DFT results

We ran MS1 on Sn$_{\mathrm{Ni}}$ in Ti$_2$Ni (space group Fd-3m) (1 out of 8) (remark: doubtful: it includes the strain energy of another functional's geometry) and found that its substitution energy E$_{sub}$ is 0.33 eV.
When a sheet of Cu2MoCl6 (space group R-3) (2 layers) is calculated with r2SCAN+D3(BJ), the DOS within ~0.2 eV of E$_F$ is 0.520 states/eV per atom, the near-E$_F$ spin polarization is 99.94 % and the largest local spin magnetic moment μ$_{spin}$ is 2.053 Bohr magnetons.
When scheelite-type USiO$_4$ is calculated with DFT-r2SCAN, the magnetic moment per atom is 0.33 μ_B/atom.
When Mg$_2$Sc$_2$Au$_3$Zn (space group P-4m2) is calculated with r2SCAN+SOC, the DOS within ~0.4 eV of E$_F$ is 0.455 states/eV per atom.
When a neutral C interstitial in Mg4Au3Bi (space group R-3m) (32-atom cell) is calculated with HSEsol, the DOS within ~0.4 eV of E$_F$ is 0.224 states/eV per atom.
When the (001) surface of V8AlGe2 (space group C2/m) (11.2 Å film) is calculated with r2SCAN+D3(BJ)-ATM (remark: doubtful: it includes the strain energy of another functional's geometry), the specific surface energy is 2.51 J/m2.
We ran MACE-MPA-0 (machine-learned potential) on Nb6AlSi2C3 (space group Cmcm) and found that its bulk modulus K is 171 GPa.
When Cd substituting for Mg (next to 10 Mg) in CaMg11Pd (space group C2/m) (4.55% Cd) is calculated with DFT-r2SCAN, the DOS within ~0.4 eV of E$_F$ is 0.446 states/eV per atom.
We ran DFT-PBEsol on the (001) surface of FePt2 (space group I41/amd) (17.2 Å film) and found that its average nearest-neighbor distance ⟨d$_{NN}$⟩ is 2.673 Å, its slab thickness between the outermost nuclei is 15.35 Å and its shortest interatomic distance d$_{min}$ is 2.647 Å.
When CaMg$_6$Y$_2$ (space group P-31m) is calculated with DFT-r2SCAN, the unit-cell parameter a is 9.043 Å and the lattice constant c is 3.465 Å.
We ran DFT-HSE06 on a (100) thin film of Rb$_2$NbO$_3$F (t ≈ 10 Å, outermost Rb atoms replaced with Na) and found that its theoretical E$_g$ is 2.40 eV.
We ran DFT-r2SCAN on C$_{\mathrm{N}}$ (site 3 of 8) in HfZr$_2$Ti$_5$N$_8$ (space group R3m) (4.17% C substitution) and found that its DOS within ~0.4 eV of E$_F$ is 0.378 states/eV per atom.